Simulation summary

We ran r2SCAN meta-GGA on the neutral point defect V_Ge in PdCoCaGe₂ in I-4m2 (25-atom cell) and found that its mean density of states in a window of roughly ±0.4 eV centred on EF is 0.504 states/eV per atom, its near-EF spin polarization is -6.01 %, its net magnetic moment of the simulation cell (spin only) is 6.126 Bohr magnetons and its maximum local spin moment is 1.628 Bohr magnetons.